| compound | symmetry | system | method | avg. NN distance r$_{NN}$ [Å] | slab thickness between the outermost nuclei [Å] | shortest nearest-neighbor distance [Å] |
|---|---|---|---|---|---|---|
| IrCo$_2$Pt | P4/nmm, #129 | (100) facet, 7.4 Å film | PBEsol | 2.461 | 5.691 | 2.337 |